Q: What does r2SCAN meta-GGA give for NaBr (space group Pm-3m)?
A: The electron band mass is 0.31 m_e.

Q: What does DFT (PBEsol) give for KZnLaH₆ (space group P3m1, #156) ([0001]–[1-100] shear strain: +4.5%)?
A: The average nearest-neighbor distance is 1.954 angstrom, the minimum distance from H to its nearest neighbors is 1.781 angstrom and the largest H–ligand distance in the first coordination shell is 1.852 angstrom.

Q: What does PET-OMat-S (machine-learned potential) give for Mg₃SSeTe (space group P3m1, #156)?
A: The GH is 14.64 GPa, the VRH-averaged elastic modulus E is 39.36 GPa, the second-order elastic constant C11 is 62.73 GPa, the second-order elastic constant C12 is 33.16 GPa, the second-order elastic constant C13 is 28.84 GPa and the second-order elastic constant C33 is 71.55 GPa.

Task: estimate the PET-OMAD-S (machine-learned potential) result for SrHfC₃N₆ (space group R3, #146).
Answer: wavenumber of the lowest-lying optical phonon at the Brillouin zone centre (negative if imaginary) 87.51 cm⁻¹